Computed values

* Sc2BiS (Pmmn, No. 59): r²SCAN+SOC density of states within about 0.4 eV of the Fermi level 0.505 states/eV per atom
* Ga5P2AsSb2 (Imm2), (010) surface, 8.1 Å film: WC ionization potential 4.6 eV
* La4Al3InO4 (I4mm, No. 107): r2SCAN meta-GGA calculated band gap 0.0 eV
* Ba2LaAg6, (10-10)-oriented film, ~7 Å slab cut parallel to {11-20} of the hexagonal parent structure, with Cd occupying the outermost Ag sites: HISS (remark: doubtful) density of states within about 0.2 eV of the Fermi level 0.756 states/eV per atom
* CsRbH2Cl4 (I422, No. 97), (1 0 0) facet, 7.2 Å thick film: r2SCAN meta-GGA surface energy 0.1 J/m²
* ZnSiO3 (Pnma, No. 62), (1 0 0) facet, 9.8 Å thick film: HLE17 calculated band gap 3.6 eV
* CaY2Cu (P4/mmm), neutral Y interstitial, 32-atom cell: HSE06 hybrid DFT density of states within about 0.4 eV of the Fermi level 0.824 states/eV per atom
* ZrTiSe2Te2 (Pm, No. 6), atomically thin sheet, 1 layer thick: r²SCAN+D3(BJ) energy of formation -1.1 eV per atom
* CuCd2GaTeS3 (Cm, No. 8): r2SCAN meta-GGA energy of formation -0.6 eV per atom
* HfPdAgIn (F-43m), (110) surface, 11.6 Å film: PET-OMAD-S (machine-learned potential) surface energy 1.3 J/m²
* MoMnNi14 (P4/mmm, No. 123), substitutional cobalt on the nickel site (Co_{Ni}) (site 1 of 5), 1 out of 28: r2SCAN meta-GGA lattice constant a 4.986 Å, lattice constant c 7.072 Å, mean distance from the doped site to its 12 nearest neighbours 2.472 Å, change in volume per atom 0.075 %
* La2Zn7Ga (P-4m2, No. 115), neutral zinc vacancy (V_{Zn}) (site 3 of 5), supercell of 30 atoms: HSE06 hybrid DFT density of states within about 0.4 eV of the Fermi level 0.472 states/eV per atom
* Ti2Sn (I4/mmm, No. 139): N12 density of states within about 0.4 eV of the Fermi level 1.082 states/eV per atom
* Mo12NiPtGa2 (Fm-3): r2SCAN meta-GGA volume 15 Å³ per atom
* Ti3Co2Cu3 (P-62m, No. 189): DFT (PBEsol) elastic constant C33 224.2 GPa, elastic constant C44 68.16 GPa, Poisson's ratio (Hill average) 0.314, longitudinal speed of sound in a polycrystal 5.946 km/s, transverse speed of sound in a polycrystal 3.096 km/s, elastic Debye temperature 438.9 K
* Sc2Ir (Fd-3m, No. 227), substitutional titanium on the scandium site (Ti_{Sc}) (6-fold site), 1 out of 16: DFT (PBEsol) density of states within about 0.4 eV of the Fermi level 0.817 states/eV per atom